DFT results

compound & system & theory & remark & result \\
\hline
NiSi(010) surface step CH$_3$CCH$_2$(ad) → CH$_3$CCH(ad) + H(ad) (Ni/Si-terminated, cell edges b < a < c) & - & RPBE//rev-vdW-DF2 & - & E$_{TS}$ − E$_{IS}$, with the adsorbed reactant as initial state 0.65 eV \\
aqueous reaction Si(OH)$_3$-OH + HF$_2$⁻ (Si–O bond scission) & 6 further explicit waters, etchant at 1 mol/L, associative path & PBE0-D3(BJ)/SMD//B3LYP-D4 & this method missed its lab check & ΔG‡(25 °C, largest rise from reactants or any earlier minimum) 50.8 kJ/mol; per-bond log10 TST rate (rate in s⁻¹) for 1 M etchant at T = 25 °C 3.9 \\
interstitial Mo in amorphous TiSi$_2$O$_6$ & charge +1, Fermi level at mid-gap, mean over cells' lowest sites & DD-PBE0 on r2SCAN geometries & not checked against measurements; a learned potential made the glass & dissolution energy with respect to a free Mo atom -3.87 eV \\
wurtzite zinc oxide & S incorporated on the O sublattice, in its lowest form at each charge & r²SCAN & not checked against measurements & lowest principal value of the force dipole tensor at defect charge q = 0 (positive when it dilates the crystal) 10.9 eV; median of the three elastic dipole tensor eigenvalues for the defect with charge 0 (positive when the crystal tends to expand) 10.9 eV; largest principal value of the elastic dipole tensor in charge state 0 (positive for lattice expansion) 11.4 eV \\